Calculated properties

We ran r2SCAN+rVV10 with HSE06 band edges on the interface between Sb(0001) and La₂SiO₅(−101) (X1 oxyorthosilicate type) and found that its electron barrier is 3.65 eV.